{"compound": "Ga₂AsI", "space_group": "Cm", "method": "DFT (LDA)", "electronic density of states near the Fermi level (within about 0.4 eV) [states/eV per atom]": 0.185}
{"compound": "ordered Hf₀.₅Ti₀.₅Se₂", "space_group": "P3̄m1", "system": "neutral antisite Ti on the Hf sublattice (TiHf), 24-atom supercell", "method": "DFT-PBE", "electronic density of states near the Fermi level (within about 0.4 eV) [states/eV per atom]": 0.253}
{"compound": "ordered Sn₀.₁₂₅Si₀.₃₇₅Ge₀.₅", "space_group": "P3m1", "system": "P incorporated on the Ge sublattice (PGe) (site 3 of 4), sublattice concentration 1/16", "method": "AM05", "electronic density of states near the Fermi level (within about 0.4 eV) [states/eV per atom]": 0.133}
{"compound": "AgTe3", "space_group": "Im-3m", "method": "DFT (LDA)", "remark": "doubtful", "electronic density of states near the Fermi level (within about 0.4 eV) [states/eV per atom]": 0.520}
{"compound": "ZrTiSi4", "space_group": "F222", "system": "Hf substituting for Zr, 1 in 6", "method": "DFT-PBE", "electronic density of states near the Fermi level (within about 0.4 eV) [states/eV per atom]": 0.360}
{"compound": "Ta-Nb-Al compound TaNb₂Al₉", "space_group": "Immm", "system": "neutral vacancy on the Nb sublattice (VNb), 36-atom supercell", "method": "vdW-DF-cx", "electronic density of states near the Fermi level (within about 0.4 eV) [states/eV per atom]": 0.219}
{"compound": "ordered Hf₀.₅Zr₀.₅C", "space_group": "R3̄m", "system": "Mo incorporated on the Hf sublattice (MoHf), sublattice concentration 1/7", "method": "DFT-PBE", "electronic density of states near the Fermi level (within about 0.4 eV) [states/eV per atom]": 0.212}
{"compound": "HfScSiGe", "space_group": "Pmn2₁", "method": "DFT-PBEsol", "electronic density of states near the Fermi level (within about 0.4 eV) [states/eV per atom]": 0.468}
{"compound": "Pb-Sn compound PbSn", "space_group": "F4̄3m", "system": "neutral vacancy on the Sn sublattice (VSn), 32-atom supercell", "method": "RPBE", "remark": "doubtful", "electronic density of states near the Fermi level (within about 0.4 eV) [states/eV per atom]": 0.454}
{"compound": "tin telluride SnTe₂", "system": "isolated sheet", "method": "DFT-r2SCAN", "electronic density of states near the Fermi level (within about 0.4 eV) [states/eV per atom]": 0.370}
{"compound": "ordered Sn₀.₅Ge₀.₂₅Si₀.₂₅", "space_group": "P3m1", "system": "neutral O in an interstitial position (Oᵢ), 32-atom supercell", "method": "WC", "electronic density of states near the Fermi level (within about 0.4 eV) [states/eV per atom]": 0.118}
{"compound": "GaAlNAs", "space_group": "P3m1", "system": "Sb incorporated on the As sublattice (SbAs), sublattice concentration 1/9", "method": "DFT-PBE", "electronic density of states near the Fermi level (within about 0.4 eV) [states/eV per atom]": 0.169}